Calculated properties

Task: estimate the r2SCAN+rVV10 result for triclinic C16H14N2O3 (P-1).
Answer: mean Bader basin volume (C) 10.1 Å³, mean Bader basin volume (H) 6.2 Å³, mean Bader basin volume (O) 16.6 Å³ and mean Bader basin volume (N) 12.1 Å³